Computed values

r2SCAN+rVV10 run on orthorhombic SrBr2 (space group No. 62) finished: specific isochoric heat capacity c_v at T = 298 K = 0.296 J g⁻¹ K⁻¹
r2SCAN run on triclinic LiBeBO3 (space group No. 2) finished: specific isochoric heat capacity c_v at T = 298 K = 1.12 J g⁻¹ K⁻¹
r2SCAN run on orthorhombic BaCuF4 (space group No. 36) finished: specific isochoric heat capacity c_v at T = 298 K = 0.481 J g⁻¹ K⁻¹
r2SCAN+rVV10 run on tetragonal MgGa2Te4 (space group No. 121) finished: specific isochoric heat capacity c_v at T = 298 K = 0.247 J g⁻¹ K⁻¹
r2SCAN+rVV10 run on triclinic NbSe2Cl2 (space group No. 2) finished: specific isochoric heat capacity c_v at T = 298 K = 0.357 J g⁻¹ K⁻¹
r2SCAN+U run on triclinic PdCrF6 (space group No. 2) finished: specific isochoric heat capacity c_v at T = 298 K = 0.599 J g⁻¹ K⁻¹
r2SCAN run on trigonal ordered Ba0.5Sr0.5V2N4 (space group No. 162) finished: specific isochoric heat capacity c_v at T = 298 K = 0.468 J g⁻¹ K⁻¹
r2SCAN+rVV10 run on K2SnSe3 (space group P-1) finished: specific isochoric heat capacity c_v at T = 298 K = 0.333 J g⁻¹ K⁻¹
r2SCAN run on orthorhombic IrAsSe (space group No. 29) finished: specific isochoric heat capacity c_v at T = 298 K = 0.199 J g⁻¹ K⁻¹
r2SCAN+rVV10 run on tetragonal BaMgBiF (space group No. 129) finished: specific isochoric heat capacity c_v at T = 298 K = 0.243 J g⁻¹ K⁻¹
r2SCAN+rVV10 run on monoclinic ZnIn2Se2S2 (space group No. 5) finished: specific isochoric heat capacity c_v at T = 298 K = 0.315 J g⁻¹ K⁻¹
r2SCAN+U run on monoclinic CuFeAsO6 (space group No. 15) finished: specific isochoric heat capacity c_v at T = 298 K = 0.550 J g⁻¹ K⁻¹